| compound | symmetry | system | method | lattice constant a [Å] | unit-cell parameter c [Å] | mean distance between the dopant and its 14 nearest neighbours [Å] | change in average atomic volume [%] |
|---|---|---|---|---|---|---|---|
| tetragonal Ba2OTe | P4/nmm, #129 | substitutional Sb impurity at the Te site (SbTe), 12.5% Sb | DFT (r2SCAN) | 5.088 | 10.01 | 3.886 | 0.232 |